Sb incorporated on the Cd sublattice in CdTe (q = +1) was studied in r²SCAN, where its Bader charge of Te (mean over 4 atoms 3.0 Å from the defect's centre) equals -0.55 e and its Bader charge of Cd (mean over 11 atoms 4.7 Å from the defect's centre) equals 0.60 e.